Simulation summary

When the gas-phase electron-impact dissociative ionization e + CH2ClBr → CH2Cl⁺ + Br + 2e is calculated with B2GP-PLYP-D3(BJ)//ωB97X-D3(BJ) (remark: this method's mean absolute error is over its lab check's limit), the thermochemical threshold energy at 0 K is 11.35 eV.
We ran r2SCAN-D4//ωB97X-D3(BJ) on the gas-phase dissociative electron attachment e⁻ + Ta(NEt)H3 → TaH3⁻ + NEt (remark: not checked against measurements) and found that its thermochemical threshold energy at 0 K is 5.45 eV.
When electron-induced heterolytic cleavage of gas-phase W(NO) into the W cation and the NO anion is calculated with ωB97M-V//ωB97X-D3(BJ) (remark: not checked against measurements; unsure, as CCSD(T) disagrees; a ground state's spin is unsure; spin-contaminated), the thermochemical threshold energy at 0 K is 10.14 eV.
When the gas-phase dissociative electron attachment e⁻ + SiH2Et2 → SiH2Et⁻ + C2H5 is calculated with B2GP-PLYP-D3(BJ)//ωB97X-D3(BJ) (remark: not checked against measurements), the thermochemical threshold energy at 0 K is 2.48 eV.